Calculated properties

compound & symmetry & case & theory & remark & result \\
\hline
(11-20) GeSiCSn surface & No. 156 & 5.6 Å slab & GGA-PBEsol & - & N(E) within ~0.2 eV of EF 0.326 states/eV per atom \\
(10-10) 1T-LiTiS₂ surface & - & 14.7 Å slab & r2SCAN meta-GGA & - & N(E) within ~0.2 eV of EF 0.507 states/eV per atom \\
Ni & - & (0001) slab, thickness t ≈ 10 Å & DFT-LDA & - & N(E) within ~0.2 eV of EF 2.020 states/eV per atom; DOS spin polarization near EF -82.36 %; maximum local spin moment 0.674 Bohr magnetons \\
(100) rutile-type IrO₂ surface & - & 11.2 Å slab & GGA-PBEsol & - & N(E) within ~0.2 eV of EF 0.800 states/eV per atom \\
(11-20) SrGaAl surface & No. 187 & 10.9 Å slab & GGA-PBEsol & - & N(E) within ~0.2 eV of EF 0.865 states/eV per atom \\
(101) SrCu₂As₂ surface & No. 139 & 11.6 Å slab & r2SCAN meta-GGA & - & N(E) within ~0.2 eV of EF 0.329 states/eV per atom \\
ZrTiSe₄ & No. 10 & 2D sheet, 2L & LDA (VWN) & doubtful & N(E) within ~0.2 eV of EF 0.181 states/eV per atom \\
(001) pyrite-type PdSe₂ surface & - & 12.4 Å slab & GGA-PBEsol & doubtful & N(E) within ~0.2 eV of EF 0.497 states/eV per atom \\
(100) Co₂NiSi₆ surface & No. 139 & 5.7 Å slab & GGA-PBE & - & N(E) within ~0.2 eV of EF 0.491 states/eV per atom \\
HfZrSe2Te2 & P2/m & sheet, 1 layer & DFT-LDA & - & N(E) within ~0.2 eV of EF 0.148 states/eV per atom \\
TaC & - & (110) film, about 8 Å thick & rSCAN & - & N(E) within ~0.2 eV of EF 0.268 states/eV per atom \\
(110) CoNiSi₄ surface & No. 141 & 3.8 Å slab & GGA-PBEsol & - & N(E) within ~0.2 eV of EF 0.500 states/eV per atom \\
(001) bcc Fe surface & No. 229 & 11.2 Å slab & AM05 & - & N(E) within ~0.2 eV of EF 1.269 states/eV per atom; DOS spin polarization near EF -8.80 %; maximum local spin moment 3.019 Bohr magnetons \\
(11-20) AgAl surface & No. 166 & 7.4 Å slab & DFT-LDA & - & N(E) within ~0.2 eV of EF 0.309 states/eV per atom \\
(110) CoPd₂Ni surface & No. 25 & 6.4 Å slab & GGA-PBEsol & - & N(E) within ~0.2 eV of EF 1.335 states/eV per atom; DOS spin polarization near EF -71.30 %; maximum local spin moment 2.009 Bohr magnetons \\
PdNiGeSi & P21/m & (001) surface, 18.0 Å film & GGA-PBE & - & N(E) within ~0.2 eV of EF 0.362 states/eV per atom \\
(110) zinc blende NbN surface & - & 8.4 Å slab & r2SCAN meta-GGA & - & N(E) within ~0.2 eV of EF 0.589 states/eV per atom \\
AuAg₃ & - & (0001) slab, thickness t ≈ 10 Å & GGA-PBEsol & doubtful & N(E) within ~0.2 eV of EF 0.204 states/eV per atom \\
(100) Ge₃Si₂C surface & No. 44 & 7.3 Å slab & DFT-LDA & doubtful: the average over energy may be far from the value at the Fermi level itself, and can even change the other way & N(E) within ~0.2 eV of EF 0.166 states/eV per atom \\
L10 NiZn & P4/mmm & - & WC & - & N(E) within ~0.2 eV of EF 0.312 states/eV per atom; Fermi velocity averaged over the Fermi surface 7.244 10⁵ m/s \\
TiVGe4 & F222 & - & rSCAN & - & N(E) within ~0.2 eV of EF 0.436 states/eV per atom \\
(100) LaScSi surface & No. 139 & 4.3 Å slab & WC & - & N(E) within ~0.2 eV of EF 1.219 states/eV per atom \\
(010) FeB-type TiSi surface & - & 10.9 Å slab & GGA-PBE & - & N(E) within ~0.2 eV of EF 0.558 states/eV per atom \\
(11-20) NiAl₆ surface & No. 166 & 7.0 Å slab & DFT-LDA & - & N(E) within ~0.2 eV of EF 0.443 states/eV per atom \\
Ni₂GeSi & - & (001) slab, film thickness ~12 Å, plane indexed on the ordered lattice & WC & - & N(E) within ~0.2 eV of EF 0.451 states/eV per atom \\
(010) LaNiC₂ surface & No. 38 & 6.9 Å slab & r2SCAN meta-GGA & - & N(E) within ~0.2 eV of EF 0.538 states/eV per atom \\
L10 AuCu & P4/mmm & (110) surface, 10.3 Å film & r2SCAN meta-GGA & doubtful & N(E) within ~0.2 eV of EF 0.346 states/eV per atom \\
(001) ZrTi₄N₅ surface & No. 87 & 4.3 Å slab & GGA-PBEsol & - & N(E) within ~0.2 eV of EF 0.465 states/eV per atom \\
(11-20) HfZrTi₂N₄ surface & No. 166 & 4.7 Å slab & GGA-PBEsol & - & N(E) within ~0.2 eV of EF 0.581 states/eV per atom \\
ZrN & - & (10-10) slab, thickness t ≈ 8 Å & GGA-PBE & - & N(E) within ~0.2 eV of EF 0.370 states/eV per atom \\
Co2ZrSi2 & I4/mmm & (100) surface, 5.6 Å film & r2SCAN meta-GGA & - & N(E) within ~0.2 eV of EF 0.972 states/eV per atom \\
FeCoNi & Imm2 & (010) surface, 7.0 Å film & GGA-PBEsol & - & N(E) within ~0.2 eV of EF 1.162 states/eV per atom; DOS spin polarization near EF -72.22 %; maximum local spin moment 2.837 Bohr magnetons \\